{"formula": "CaZn5P4", "sg": "P-3m1, trigonal", "xc": "r²SCAN", "electronic DOS in a window of about ±0.2 eV centered on the Fermi energy [states/eV per atom]": 0.055}